r2SCAN gives an Ir substitutional on Hf (IrHf) in monoclinic HfO$_2$ in No. 14 (net spin 0 μB at charge -5 and 1 μB at charge -6, in a metastable form at charge -5) (remark: the same atoms are lower as another defect; an unsure charge correction; one charge would lose its carrier to a band; such energies were too low in their lab check) a vertical electron photoionization energy of the defect in charge state -6 of 1.16 eV.